At the r²SCAN+D4 level, a neutral H interstitial in CaCu6O8 [Fm-3m] (30-atom cell, from the pure elements) shows a formation energy of -0.81 eV.
According to HSE06, the (001) surface of PuSb [Fm-3m] (12.3 Å film) has a work function of 4.20 eV.
At the PET-OMat-S (machine-learned potential) level, InLa3Ru [P6_3/mmc] shows a bulk modulus of 36 GPa.
At the WC level, the (11-20) surface of SrCu2Se2 [P-3m1] (10.3 Å film) shows an electron affinity of 3.05 eV.
According to DD-r²SCANH, a Cu_{Co} center in melilite-type CoGe2O7Sr2 (1 out of 4) has a calculated gap between filled and empty levels of 2.847 eV, a net spin moment of the cell of 10 μB and a largest spin moment on one atom of 2.603 μB.
At the PBEsol level, a V_{C}[0] center in α-CTa2 (27 atoms/cell) shows a density of states within about 0.4 eV of the Fermi level of 0.410 states/eV per atom.
According to r2SCAN, PdPt3Te8 [R-3] has a density of 9.654 g/cm³, a mean distance to the nearest neighbour of 2.734 Å, a lattice constant a of 9.444 Å, a lattice constant c of 11.44 Å and a mean distance from Te to its 4 nearest neighbours of 2.826 Å.
At the AM05 level, Se4SiSn2 [Cm] (remark: doubtful: it includes the strain energy of another functional's geometry) shows a formation energy of -0.38 eV per atom.